First-principles data

CS₁₄ [R3̄m], ε_biax = +3% in the (0001) plane by r²SCAN+D3(BJ) -> m_e* 0.59 m₀
C₁₄H₁₂F₁₂I₂N₂ [P1̄] by HISS (remark: doubtful) -> m_e* 4.55 m₀
wurtzite-derived Zn₂PN₃, uniaxial [100] strain of +2.4%, laterally clamped by GLLB-SC -> m_e* 0.32 m₀
Y₂ScBiS₆ [C2/m], lattice fixed to that of Y₂LuScS₆ by r2SCAN -> m_e* 0.37 m₀
CTe₂ (carbon ditelluride) [Pbcn], ε_biax = -1.2% in the (001) plane by HSE06+D3 (remark: doubtful) -> m_e* 0.70 m₀
Na₂Au₂SeS₅ [C2] by BLYP (remark: doubtful) -> m_e* 0.69 m₀
Zn₃SeTe₂ [C222] by GLLB-SC -> m_e* 0.06 m₀
MgWN2 [P63/mmc] by OFR2 (remark: doubtful) -> m_e* 0.49 m₀
CS2 [P42/mnm] by mBJ (remark: doubtful) -> m_e* 1.77 m₀
AgAlFBr₃ [P1] by r2SCAN -> m_e* 0.42 m₀
CSe₂ (carbon diselenide) [Cmce] by TASK -> m_e* 1.81 m₀
Ag₂MnSiSSe₃ [Cm] by PBEsol -> m_e* 0.78 m₀
C10H6I6N2O2 [P-1] by TASK (remark: doubtful) -> m_e* 4.47 m₀
Pb₄GeS₂Se₃ [R3̄m], lattice fixed to that of Pb₄SnS₂Se₃ by PBEsol (remark: doubtful: the gap is so narrow that the bands may be inverted) -> m_e* 0.12 m₀
C₂H₆Hg [P2₁/c], pressure: 2 GPa by PBEsol+D3(BJ) -> m_e* 0.79 m₀
lithium niobate-type magnesium titanate by r²SCAN+rVV10 (remark: doubtful) -> m_e* 1.89 m₀